Simulation summary

ZnGa2GeAsP3 (P212121)
functional: r2SCAN meta-GGA
formation energy: -0.4 eV/atom

Be2BPN4 (100) surface (I-4)
functional: r2SCAN meta-GGA
surface energy: 4.0 J/m2

magnesium vanadium sulfide (Mg3VS4) (P-3m1), gap: HSE06, wavelength: 589, thickness: 500
functional: r²SCAN+rVV10 with independent particles and HSE06's gap, at 589 nm
refractive index at 589 nm, if that lies below the direct gap: 2.39
birefringence at 589 nm, if that lies below the direct gap: 0.033

Mg-Co-Ga compound Mg3Co2Ga7 (C2/c), (010)-oriented surface
functional: RPBE
adsorption energy of whole N2 in RPBE: -0.11 eV

Ga5IrSi3O15 (P21/m)
functional: HSE06 hybrid DFT
magnetic moment: 0.0 μB/atom

cerium holmium protactinium oxide (Ce2Ho3Pa3O16) (Im-3m)
functional: HSE06 hybrid DFT
density: 9.33 g/cm³
energy above competing phases: 12 meV/atom

Ru-Cu-Al compound RuCuAl2 (P4/mmm), (110)-oriented surface
functional: r2SCAN meta-GGA
work function: 4.8 eV

CoN2 (cobalt dinitride) (Pnnm), (101)-oriented surface, slab: large
functional: r2SCAN meta-GGA
adsorption energy of F by r2SCAN: -0.04 eV

orthorhombic Y2TiO5 (Pnma), calcium incorporated on the yttrium sublattice (Ca_{Y})
functional: the study of a defect (r²SCAN, against HSE06's band edges, with one trapped carrier's self-interaction removed)
dopant's formation energy in mid-gap: 0.12 eV

Ba8Cu3(HAsO4)(AsO4)6(SO4) (P1)
functional: r²SCAN+U
bulk modulus: 52 GPa

cesium hafnium zirconium nitride (CsHf2Zr2N5) (P-3m1), (0001)-oriented surface
functional: r²SCAN+rVV10
work function: 2.4 eV

Cs2NaGdH4F2 (I4/mmm)
functional: HSE06 hybrid DFT
computed band gap: 3.4 eV

eta-TiNi3 (P63/mmc), (10-11) surface, no spin
functional: r²SCAN+rVV10
surface energy: 3.0 J/m2

Th-Co compound ThCo2 (P6/mmm)
functional: r²SCAN+rVV10
density: 10.47 g/cm³
energy above competing phases: 48 meV/atom
cohesive energy: 5.46 eV/atom
states at Fermi level: 0.97 per eV per atom

TlTaO3 (Fd-3m)
functional: DFT (PBEsol)
bulk modulus: 142 GPa

Mg2Cd2Te3Se (C2)
functional: r²SCAN+rVV10
density: 4.75 g/cm³
energy above competing phases: 42 meV/atom
cohesive energy: 2.91 eV/atom

strontium tin molybdenum oxide (Sr4Sn2MoO10) (P21/c), (100)-oriented surface
functional: r2SCAN meta-GGA
ionization potential: 1.7 eV

KCa2Ni2Os4P6 (I4/mmm)
functional: r2SCAN meta-GGA
mean surface energy of the equilibrium shape: 0.78 J/m²
share of the equilibrium shape on its main form of face: 60 %
flatness of the equilibrium shape: 3.51
elongation of the equilibrium shape: 1
sphericity of the equilibrium shape: 0.73
formation energy of a 5 nm particle: -0.575 eV per atom

LiAgZnGeS4 (Pc)
functional: HSE06 hybrid DFT
computed band gap: 3.1 eV

barium hafnium nitride (BaHfN2) (P4/nmm), (100)-oriented surface
functional: HSE06, as a correction to r²SCAN+rVV10
ionisation energy by HSE06: 3.25 eV
electron affinity by HSE06: 1.01 eV

CaLaBiO2F4 (I4mm)
functional: PBE0
computed band gap: 4.9 eV

GdHO (P4/nmm)
functional: r2SCAN meta-GGA
volume: 14 Å³/atom

Ag2BeSiSeS3 (Pc)
functional: r²SCAN+rVV10
formation energy: -0.6 eV/atom

chromium silicide (Cr5Si) (Cmmm)
functional: r2SCAN meta-GGA
bulk modulus: 95 GPa

SnSi9 (Cc), (13-2) surface
functional: r2SCAN meta-GGA
surface energy: 1.4 J/m2

Na8CdSb2O10 (P-1)
functional: r2SCAN meta-GGA
formation energy: -1.7 eV/atom

barium niobium oxide (Ba4Nb2O9) (P2/c), (100)-oriented surface
functional: r2SCAN meta-GGA
remark: on (100), next to Ba and O
barrier to splitting gaseous H2 in r2SCAN: 0.35 eV
barrier to splitting adsorbed H2 in r2SCAN: 0.47 eV
transition-state energy for splitting H2 in r2SCAN: 0.35 eV

lanthanum tantalum niobium oxide (La2Ta3Nb3O18) (P-6)
functional: HSE06 hybrid DFT
computed least direct gap: 4.97 eV

KNbO2 (R3m), (0001) surface
functional: r2SCAN meta-GGA
remark: may be polar
surface energy: 0.5 J/m2

nickel mercury sulfide (NiHg2S) (R3m)
functional: r2SCAN meta-GGA
largest atomic moment: 0.87 μB
magnetisation: 0.00 T
size of the spin polarisation at Fermi level: 0.00 %
lead of parallel spins over the best other order: -25 meV per magnetic atom

Ho3Tl4 (R-3)
functional: r2SCAN meta-GGA
formation energy: -0.4 eV/atom

Au3Sb4P8IF48 (P-1)
functional: HSE06+D3
volume: 17 Å³/atom